{"formula": "KHBr2", "sg": "R-3m", "xc": "HSE06", "elastic stiffness constant C33 [GPa]": 20.24, "elastic stiffness constant C44 [GPa]": 1.16, "Voigt-Reuss-Hill Poisson ratio ν_VRH": 0.411, "polycrystalline longitudinal elastic wave velocity v_l [km/s]": 2.299, "polycrystalline shear wave velocity [km/s]": 0.894, "Debye characteristic temperature from elastic data [K]": 90.22}